DFT results

crystal	case	functional	remark	log10(rate on TiN(100) / rate on Al2O3) at 150 °C	log10(rate on TiN(100) / rate on Al2O3) at 250 °C	log10(rate on TiN(100) / rate on Al2O3) at 350 °C
pristine TiN(100) against an amorphous Al2O3 surface carrying 7.2 OH groups per nm²	initial uptake of bis(ethylbenzene)molybdenum after the inhibitor acetic acid (100 Pa; a full layer wherever it stays), under 10 Pa of precursor	transition-state theory on optB88-vdW//r2SCAN+rVV10 (no better than guessing on published processes)	r2SCAN+rVV10 missed its lab check on sticking probabilities; first steps on ideal surfaces, not a film's selectivity; one patch of a glass that a learned potential made; the slab has a lower form; this approach missed its lab check on selectivity; uptake on Al2O3 is rough; uptake on TiN(100) is rough	-27.4	-22.7	-19.2